DFT results

With r2SCAN, we obtain for rhombohedral ScAlPAs (R3m) ((112̄0) biaxial strain, ε = +0.5%) a cell volume per atom of 24.6 Å^3/atom. Calculations on trigonal HfZr₂S₂Se₄ (P3m1) (+1.5% biaxial strain in (0001), no Poisson relaxation) with HSE06+D3(BJ) yield a computed bandgap energy of 0.99 eV. With PBEsol, we obtain for Cu3AuIn8 (Pm-3m) (remark: doubtful: differences from other cells or methods may come from unequal k-meshes, smearings or other settings) an isotropically averaged linear thermal expansion coefficient (TEC) at room temperature of 18.57 10⁻⁶/K and a Grüneisen parameter at room temperature of 2.047. With PET-OMAD-S (machine-learned potential), we obtain for TiNbTa4C6 (C2/m) an aggregate shear-wave velocity V_S of 3.616 km/s and a Debye temperature Θ_D from the average sound velocity of 542.2 K. Calculations on monoclinic Sr₂LuWO₆ (C2/m) ([100], [010] shear strain component = +6.75%) with HSE06 yield a computed bandgap energy of 0.00 eV. Calculations on cubic NbCoNiAl (F4̄3m) (P = 6 GPa) with PBEsol+DMFT yield a largest long-lived d-shell local moment in the paramagnetic state of 0.434 Bohr magnetons, a maximum instantaneous local moment of a d shell of 1.716 Bohr magnetons and a mass enhancement factor of 1.523. With AM05, we obtain for orthorhombic ZnTa₂O₆ (Imm2) (remark: doubtful) an effective mass of electrons of 0.73 m_0. Calculations on rhombohedral CdGe₂As₂ (R3̄m) with BEEF-vdW yield a N(E) within ~0.2 eV of E_F of 0.308 states/eV per atom. With r2SCAN, we obtain for Rb6Te2SeS (P3) a cell volume per atom of 41.7 Å^3/atom. Calculations on hexagonal Zr₂ZnN (P6₃/mmc) with r2SCAN yield a N(E) within ~0.2 eV of E_F of 0.396 states/eV per atom. Calculations on tetragonal V₂Ru₃Zn (P4/mmm) with PET-OMAD-S (machine-learned potential) yield a formation enthalpy of -0.29 eV/atom. Calculations on orthorhombic Cr₂MoIr₆Zn₃ (Cmmm) with optB86b-vdW yield a computed bandgap energy of 0.00 eV. With r2SCAN, we obtain for tetragonal CaMg₂NSb (P4/mmm) a harmonic average of the effective mass of holes over crystal directions of 0.135 m_0 and a median of the optical transition energies of 3.382 eV. With vdW-DF3-opt2, we obtain for tetragonal ordered LiCl₀.₅Br₀.₅ (P4̄m2) (P = 1 GPa) a cell volume per atom of 21.6 Å^3/atom. With PBEsol+SOC, we obtain for cubic TiV (Pm3̄m) (remark: not the ground state; doubtful) a N(E) within ~0.2 eV of E_F of 2.204 states/eV per atom. With HSE12, we obtain for Mg2Cd3S5 (I-4m2) a computed minimum direct energy gap of 3.250 eV. With r2SCAN, we obtain for orthorhombic InVO₄ (Cmcm) ((100) biaxial strain, ε = +0.75%) a strain-induced change in total energy of 0.565 meV per atom and a mean in-plane stress σ_∥ (positive = tensile) of 0.886 GPa. Calculations on YHfZr (P3m1) with LDA yield a computed bandgap energy of 0.00 eV. With SCAN, we obtain for cubic Sc₆SiGeC₂ (Fm3̄m) ((001) biaxial strain, ε = -0.8%) a computed bandgap energy of 0.00 eV. Calculations on tetragonal IrAu₂ (I4/mmm) with HSE06 yield a N(E) within ~0.2 eV of E_F of 0.411 states/eV per atom, a spin polarization around the Fermi energy of -26.98 % and a largest single-site spin moment (m_max) of 1.181 Bohr magnetons. Calculations on tetragonal LaAuGa₆ (P4/mmm) (P = 5 GPa) with PBEsol yield a lowest zone-center optical phonon frequency (negative if imaginary) of 44.76 cm-1. With PBEsol, we obtain for rhombohedral BaPbO₃ (R3̄) a computed bandgap energy of 1.50 eV. With MS-B86bl, we obtain for rhombohedral PbB₂HfSe₆ (R3̄) (remark: doubtful) a harmonic average of the effective mass of holes over crystal directions of 0.569 m_0. With HISS+SOC, we obtain for W2Al (P-3m1) a computed bandgap energy of 0.00 eV. With r2SCAN, we obtain for GaAl5As6 (P3m1) a computed minimum direct energy gap of 1.792 eV. With r2SCAN, we obtain for CuAl2-type CuIn₂ a lowest zone-center optical phonon frequency (negative if imaginary) of 69.50 cm-1. Calculations on glaserite-type K₃YV₂O₈ (at the lattice parameters of K₃ScV₂O₈) with HSE06 yield a computed bandgap energy of 5.10 eV. With PET-MAD-S 1.6 (machine-learned potential), we obtain for alpha′-Ag₃In (Pm3̄m) ([001], [110] shear strain component = +1.12%) a strain-induced change in total energy of 0.244 meV per atom and a τ of 0.364 GPa. Calculations on orthorhombic Ta₂FeCoPt₄ (Cmmm) with r2SCAN yield a magnetization M of 0.51 Bohr magnetons per atom. Calculations on Ca2HfZrSbP3 (Pm) (at 1 GPa) with r2SCAN yield a computed bandgap energy of 0.00 eV. With MEAM (force field), we obtain for tetragonal TiPd₂ (I4/mmm) (remark: without LO-TO splitting) a maximum zone-center phonon frequency (no LO-TO splitting) of 273 cm-1. With rMS-RPBEl, we obtain for Au3AlGa2Se6 (C2/m) a cell volume per atom of 24.0 Å^3/atom.